A 2D slab of RhPCl$_{2}$ (#156) (layer count 3) was studied in r2SCAN+rVV10 (remark: doubtful), where its conduction band minimum below the vacuum level equals 6.87 eV. Within DFT (PBEsol), the Ga$_\text{Al}$ defect in PdNi$_{4}$AlP (#123) (substituted fraction x = 1/4) is found to have a substitution energy of 0.60 eV. The (010) surface of VNiGe (Pnma) (3.6 Å film) was studied in PET-OMat-S (machine-learned potential), where its surface energy σ equals 1.90 J/m2. The Rh$_\text{Ir}^{×}$ defect in Ir$_{2}$RhPt (#123) (calculated in a cell of 32 atoms) was studied in DFT (r2SCAN), where its mean outward displacement of first-shell atoms from the defect site equals 0.004 Å and its maximum host-atom displacement equals 0.009 Å. Within r2SCAN+rVV10, the (100) Fe$_{3}$PtNi$_{3}$ surface (#107) (film thickness 6.4 Å) is found to have a net magnetization of 1.72 μB per atom. Within mBEEF, Na3InP2O8 (C2/m) is found to have a theoretical width of the largest electronic gap close to E$_{F}$ of 4.337 eV and a theoretical electronic gap between occupied and empty levels of 4.337 eV. Within DFT (r2SCAN), In$_{2}$AsBi (#122) is found to have a volume of 33.1 Å³/atom. Within hybrid DFT (HSE06), the (100) Au$_{3}$In$_{4}$Sn$_{2}$ surface (#119) (film thickness 7.0 Å) (remark: doubtful: it includes the strain energy of another functional's geometry) is found to have a surface energy σ of 0.62 J/m2. Sr$_{4}$Ni$_{4}$Sn$_{7}$Si (#8) was studied in SevenNet-0 (machine-learned potential), where its shear modulus (VRH average) equals 16.70 GPa, its VRH Young's modulus equals 45.75 GPa, its highest Γ-point phonon frequency of the simulation cell equals 319.9 cm^-1, its ΔH$_{mix}$ relative to SrNiSi$_{2}$ (Cmcm) and SrNiSn$_{2}$ (Cmcm) equals 18.53 meV/atom, its ν$_{VRH}$ equals 0.370 and its speed of sound (longitudinal, polycrystalline) equals 3.608 km s⁻¹. the (110) Cs$_{2}$TlMnCl$_{6}$ surface (#225) (film thickness 7.5 Å) was studied in hybrid DFT (HSE06), where its maximum spin magnetic moment on a single atom equals 3.798 μ_B. The Va$_\text{W}^{×}$ defect (next to 9 Al and 3 Cu) in W$_{2}$AgCuAl$_{8}$ (#149) (calculated in a cell of 36 atoms) was studied in hybrid DFT (HSE06), where its N(E) within ~0.4 eV of E$_{F}$ equals 0.366 states/eV per atom. Within HSEsol, the (100) SrCaCr$_{2}$O$_{8}$ surface (#119) (film thickness 11.1 Å) (remark: doubtful: it includes the strain energy of another functional's geometry) is found to have a surface energy σ of 0.30 J/m2. Within BLYP, the (100) BaSr$_{3}$Pd surface (#107) (film thickness 9.1 Å) is found to have a N(E) within ~0.2 eV of E$_{F}$ of 0.629 states/eV per atom. MnNiAl2 (P4/mmm) was studied in hybrid DFT (HSE06), where its theoretical bandgap equals 0.00 eV. The Pb$_\text{Al}$ defect in Fr$_{2}$AlSb$_{2}$ (#15) (substituted fraction x = 1/6) was studied in DFT (r2SCAN), where its substitution energy equals 0.28 eV. A 2D slab of PdSeICl (#2) (layer number N = 1) was studied in rev-vdW-DF2, where its ionization energy equals 6.02 eV.